DFT results

| crystal | symmetry | system | method | remark | result |
|---|---|---|---|---|---|
| low-density non-crystalline InGaZnO4 (mass density 4.75 g/cm³) | - | Ga atom (bonded to 4 O; 3.16 Å from the defect) at an O vacancy (charge +2; the missing O was bonded to 1 In and 2 Ga; nearest metals In at 2.0 Å, Ga at 2.7 Å, Ga at 3.0 Å, Ga at 3.2 Å and Ga at 3.7 Å) | r²SCAN | not checked against measurements; a learned potential made the glass; includes a lasting rearrangement of the glass; without the cell's charged background, about 0.2 eV higher per unit of positive charge; with the core hole its sign may differ | initial-state Ga 1s core-level binding energy shift relative to the Ga average in the defect-free film -0.08 eV; initial-state chemical shift of the Ga 1s XPS binding energy from the same atom's defect-free value -0.07 eV |
| clean Ge(001)-(2×1) surface, εxx = εyy = −3.0% | - | neutral C atom on Ge's site, 1.20 nm² supercell | rev-vdW-DF2//r2SCAN+rVV10 | r2SCAN+rVV10 missed its lab check | ΔE_seg (L9 → L1, surface layer), <0 favourable 0.00 eV; energy of the atom in the third layer between the dimer rows relative to the ninth layer 0.13 eV; E(layer 3, under a dimer row) − E(layer 9) -0.60 eV; segregation energy from layer 9 to layer 4 (between dimer rows), negative if favorable 0.13 eV; segregation energy from the ninth to the fourth atomic layer (under a dimer row), negative if favourable -0.45 eV; E(layer 6) − E(layer 9) -0.10 eV |
| α-cristobalite SiO2(101) with 4.9 single silanols per nm² | - | surface Si atom (bonded to 3 O, and to S of the adsorbate; 1.8 Å below the adsorbate-free surface's top heavy atom) beside the adsorbed product of the step OH* + EtSH → SEt* + H2O, coverage 0.61 per nm² | r2SCAN ΔSCF on r2SCAN+rVV10 geometries | its lab check passed, but had no case like this; the product may have lower forms | Si 2p3/2 binding energy (referenced to the vacuum level of the adsorbate-free surface, calibrated to one measured line) 108.35 eV; ΔEB(Si 2p3/2) relative to the substrate line -0.29 eV; Si 2p3/2 core-level shift excluding final-state screening, relative to the same line of the substrate 0.10 eV; final-state contribution to the Si 2p3/2 core-level shift relative to the substrate peak -0.39 eV |
| c-Si (Fd-3m) at a substitutional Al doping level of 2.3×10²⁰ cm⁻³ (atomic fraction 0.463%) | - | neutral dopants on a regular lattice, r2SCAN cell of the dopant-free crystal, SOC off | LAK on r2SCAN geometries | not checked against measurements | hole–dopant scattering potential (rms matrix element × cell volume) for states 0.39 Å⁻¹ apart and 0.12 eV from the band edge 120 eV Å³ |
| Si | Fd-3m | ordered alloy with Ge on 1 of 2 Si sites, neutral SiGe cell of symmetry F-43m, in shear on (111) along [11-2], other stresses relaxed | r²SCAN | - | strain normal to the shear plane at 21% shear strain 0.2 %; strain normal to the shear plane at 24.5% shear strain 0.1 %; strain normal to the shear plane at 28% shear strain 0.0 %; strain normal to the shear plane at 31.5% shear strain -0.3 %; strain normal to the shear plane at 35% shear strain -0.7 %; strain normal to the shear plane at 38.5% shear strain -1.0 % |
| a-In–Ga–Zn–O with cation ratio In:Ga:Zn = 1:3:2 | - | Zn atom (bonded to 4 O; 2.75 Å from the defect) at interstitial H (charge +1; as a hydroxyl; nearest metals Ga at 2.3 Å, Zn at 2.4 Å, Zn at 2.7 Å, Zn at 2.7 Å and Ga at 3.2 Å) | HSE06 on r2SCAN geometries | such values missed their lab check; a learned potential made the glass | ⁶⁷Zn quadrupolar coupling constant C_Q 45.4 MHz |
| gaseous Te(OH) | - | name: hydroxotellurium | ωB97M-V//ωB97X-D3(BJ) | - | Te 5p weight in the hole orbital created by vertical ionization 95 %; r_rms (ionized orbital, vertical ionization) 1.6 Å |
| gaseous AlMe(OH2)⁺ | - | doublet, cation of: aqua(methyl)aluminium | ωB97X-D3(BJ) | - | Al–C distance 1.940 Å; Al–O distance 1.939 Å; C–Al–O angle 104 degrees |
| amorphous Si3N4 with 4.3 NH2 and 4.3 NH per nm² | - | RuO4 adsorbed on a full inhibitor layer of benzenethiol (bound by PhSH + NH2* → C6H5S* + NH3; 3.4 per nm²), 1.16 nm² cell | transition-state theory on r2SCAN+rVV10 | not checked against measurements; one patch of a glass that a learned potential made; the slab has a lower form; with estimated vibrations | Ea(molecular desorption, 250 °C) in the Arrhenius rate law 0.26 eV; log10 of the prefactor of molecular desorption in s⁻¹ at 250 °C 15.4; lg(k_des/s⁻¹), molecular desorption, T = 150 °C 12.3; lg(k_des/s⁻¹), molecular desorption, T = 250 °C 12.9 |
| Cu(111) surface carrying 6.1 adsorbed hydrogen atoms per nm², with no termination before adsorption | - | removal of one surface atom as CuH(g), 0.66 nm² supercell | r2SCAN+rVV10 | not checked against measurements; an upper bound | lowest removal energy found among the sites, with any ligands supplied by the surface 4.59 eV |
| titanium-doped HfO2 in the polar Pca2_1 phase, Ti on 12.5% of cation sites | - | single-domain (111) epitaxial film at 0% in-plane biaxial strain, single Hf28Ti4O64 SQS, 1 ∥ long axis, 3 ∥ polarization defined relative to the fluorite phase | GGA-PBEsol | not checked against measurements | stiffness tensor element c11 323 GPa; stiffness tensor element c22 382 GPa; stiffness tensor element c33 372 GPa; stiffness tensor element c23 117 GPa; stiffness tensor element c13 84 GPa; stiffness tensor element c12 120 GPa |
| bixbyite In2O3 | Ia-3, #206 | Li_In, In site, CN = 6 (O), d_avg = 2.19 Å, M = 1 μB (q = -1), 0 μB (q = -2) | DD-r2SCAN | one charge is never the lowest (negative U) | (-1/-2) CTL above the VBM 1.95 eV; (-1/-2) CTL below the CBM 1.57 eV |
| tetragonal As4Ta5 | I4/m, #87 | r2SCAN-relaxed structure | r2SCAN + spin-orbit coupling | - | vF (Fermi-surface average) 3.73 ×10⁵ m/s |
| aqueous conversion of [Mn(C3H4N2)(OH)(H2O)4]⁺ (distorted octahedral, sextet, ligand bound by 1 ring N, protonated at ring N) to [Mn(C3H3N2)(H2O)5]⁺ (octahedral, sextet, ligand bound by 1 ring N) | - | balanced by liquid water; ligand, in any protonation state: imidazole | ωB97M-V/SMD//B3LYP-D4 with no outer waters | not checked against measurements | standard Gibbs energy change at 25 °C -4.5 kJ/mol |
| gas-phase reaction AlHMe2 + HF → AlHMeF + CH4 | - | - | ωB97M-V//PBE0-D3(BJ) | not checked against measurements; the reactants first form a complex; the barrier from the reactants' complex may be much higher | single-step enthalpy barrier at 298 K from separated reactants -26.3 kJ/mol; one-step free-energy barrier at T = 298 K and p = 1 bar, measured from the isolated reactants 15 kJ/mol; one-step free-energy barrier at T = 500 K and p = 1 bar, measured from the isolated reactants 44 kJ/mol; one-step free-energy barrier at T = 700 K and p = 1 bar, measured from the isolated reactants 72 kJ/mol |
| gas-phase electron-impact dissociative ionization ClO3F + e⁻ → F⁺ + ClO3 + 2e⁻ | - | - | B2GP-PLYP-D3(BJ)//ωB97X-D3(BJ) | not checked against measurements | thermodynamic threshold energy at 0 K 19.95 eV |
| the reaction SiH2F* → SiHF* + H* on Si-terminated hexagonal MoSi2(10-11) | - | - | optB88-vdW//rev-vdW-DF2 | not checked against measurements; the surface itself rearranges; a pose with a barely broken bond is lower | ΔrE for separately adsorbed species -0.59 eV |
| amorphous indium gallium oxide with an atomic In:Ga ratio of 1:2 | - | O atom (bonded to 2 In and 1 Ga at 1.85 to 2.14 Å), quenched structure 1, no defects | HSE06 on r2SCAN geometries | such values missed their lab check; a learned potential made the glass | nuclear quadrupole coupling constant C_Q of ¹⁷O 4.42 MHz |
| gas-phase reaction MoCp(CO)2(NO) → MoCp(CO)(NO) + CO | - | - | PBE0-D3(BJ) | - | length of the Mo-C bond to the dissociating ligand before dissociation 1.978 Å; sum of Wiberg-Mayer bond orders to the leaving ligand 1.01; relaxed stretching force constant of the bond being broken 271 N/m; net Bader charge on the leaving group in the reactant -0.29 e; electronic bond dissociation energy without fragment relaxation 250 kJ/mol |
| non-crystalline Ta2O5 with 4.7 surface OH groups per square nanometer | - | reaction MoCl5 → MoCl4* + Cl* at a full inhibitor layer of acetylacetone (enol) (bound by Hacac + OH* → C5H7O2* + H2O; 3.1 per nm²), lateral cell area 1.27 nm², under 10 Pa of gas | transition-state theory on r2SCAN+rVV10 | not checked against measurements; a product has no bond to the surface, and might desorb; a surface atom is drawn up, over an unknown barrier; from a constrained structure, not a true saddle; one patch of a glass that a learned potential made; other bonds change too; the slab has a lower form; with estimated vibrations | log10 kr (reverse reaction, kr in s⁻¹) at 400 °C -1.4 |
| one arsenic atom incorporated on the silicon sublattice in the outermost plane of the silicon-terminated (011) face of IrSi | - | shortest axis b, longest axis c | rev-vdW-DF2 | this method missed its lab check on pure metals | substitutional incorporation energy (As source: gaseous AsH3 minus 3/2 H2, Si sink: crystalline Si) -0.79 eV |
| amorphous gallium zinc oxide with an atomic Ga:Zn ratio of 5:1 | - | O atom (bonded to 3 Ga; 2.93 Å from the defect) at an O vacancy (charge +2; the missing O was bonded to 3 Ga; nearest metals Ga at 2.3 Å, Ga at 2.3 Å, Ga at 2.6 Å, Ga at 2.8 Å and Ga at 3.5 Å) | LAK on r2SCAN geometries | such values missed their lab check; a learned potential made the glass | nuclear quadrupole coupling constant C_Q of ¹⁷O 5.94 MHz |
| thermal ALD of RuSi on Ru/Si-terminated CsCl-type RuSi(110) from Ru(tmm)(CO)3, then SiH3CH3 | - | doses: 10 Pa for 2 s then 100 Pa for 10 s, with 5 s purges, tmm: trimethylenemethane | a mean-field microkinetic model on rev-vdW-DF2 (worse than guessing on published processes) | this model missed its lab check; the model has no sink for the precursor's carbon, so any that stays limits growth; no growth of RuSi, with solid C favoured; that may be false, as this functional puts deposition too far uphill; not yet steady | net GPC (Ru, 100 °C) 0.00 atoms/nm²; net GPC (Si, 100 °C) 0.00 atoms/nm² |
| pair of neutral Ne and Ir atoms in vacuum | - | lowest state found, referenced to the free atoms | scalar-relativistic CCSD(T) | not checked against measurements; lacks spin-orbit coupling, which matters here; less sure, as one determinant describes the pair poorly | two-body interaction energy at 0.9 Å separation 133.3 eV; two-body interaction energy at 1 Å separation 84.26 eV; two-body interaction energy at 2.2 Å separation 0.747 eV |
| CH3CH2C* dissociation into CH3CHC* and H* on the Si-terminated C49-TiSi2(021) surface (a < c < b) | - | - | RPBE//rev-vdW-DF2 | not checked against measurements | ΔrE for separately adsorbed species 0.41 eV |
| O_i in a-In-Ga-O (In:Ga = 1:1) | - | at a site where it rests at charge 0 as a peroxide ion, with O bonded to In at 2.17 Å, In at 2.19 Å, and O bonded to Ga at 1.96 Å, Ga at 2.20 Å, In at 2.29 Å, Fermi level at the conduction band minimum, against ½O2 | HISS | a learned potential made the glass; not checked against measurements, and a related check on crystals missed; one site in one model | E^f (q = 0) 0.96 eV; E^f (q = -2) -1.74 eV |
| gaseous AlH2Cl | - | name: chlorodihydridoaluminium | ωB97X-D3(BJ) | - | charge on the Al atom from Hirshfeld population analysis (HPA) 0.52 e; partial charge per H atom (Hirshfeld) -0.15 e; charge on the Cl atom from Hirshfeld population analysis (HPA) -0.22 e |
| pair of neutral Re and Au atoms in vacuum | - | lowest state found, referenced to the free atoms | scalar-relativistic CCSD(T) | not checked against measurements | two-body interaction energy at 0.45 Å separation 7782.3 eV; two-body interaction energy at 0.5 Å separation 5439.5 eV; two-body interaction energy at 1 Å separation 321.2 eV |
| O-site F in amorphous Ga-Zn mixed oxide ([Ga]:[Zn] = 1:1) | - | q = +1, Ga–F–Ga bridging fluoride, bond lengths 1.87 and 1.93 Å | r²SCAN | a learned potential made the glass | highest harmonic LVM wavenumber of the defect in a rigid host 462 1/cm; q_Bader of that F -0.76 e |
| pair of neutral Nb and Cd atoms in vacuum | - | Φ = V/VC, with VC the bare-nucleus Coulomb repulsion, lowest electronic state found | scalar-relativistic r2SCAN | not checked against measurements | Coulomb screening function at an internuclear distance of 1.3 Å 0.00286; Coulomb screening function at an internuclear distance of 1.4 Å 0.00208; Coulomb screening function at an internuclear distance of 1.5 Å 0.00151; Coulomb screening function at an internuclear distance of 1.6 Å 0.00109; Coulomb screening function at an internuclear distance of 1.8 Å 0.000559; Coulomb screening function at an internuclear distance of 2 Å 0.000265 |
| the gas-phase dissociation Rh(MeCp) → Rh + MeCp | - | - | PBE0-D3(BJ)//ωB97X-D3(BJ) | not checked against measurements; a ground state's spin is unsure; an atom's spin-orbit lowering may be too small | dissociation energy at 0 K 2.97 eV |
| reaction Ti(N(CH3)2)(NH2)(Cp)* → Ti(N(CH3)2)(Cp)* + NH2* on N/Ti-terminated TiN(100) | - | - | optB88-vdW//rev-vdW-DF2 | the same calculation in rev-vdW-DF2 missed its lab check | transition-state energy relative to the adsorbed reactant 1.36 eV |